compound	symmetry	theory	remark	harmonic mean of the directional hole effective masses [m₀]
ZnCd₃Te₄	R3m	revTPSS	-	0.187
MgSnTeO₆	P312	r2SCAN	doubtful	3.398